rev-vdW-DF2 run on RhO(cod) adsorbed on Rh(211), cod: 1,5-cyclooctadiene finished: shortest bond between an Rh atom of the adsorbate and an Rh atom of the surface = 2.72 Å, shortest adsorbate-to-substrate O–Rh bond distance = 1.95 Å, max. Rh-C bond length (adsorbate) = 2.21 Å, d_max(C-C) within the adsorbate = 1.54 Å, intramolecular Rh–O bond length of the adsorbed species = 2.13 Å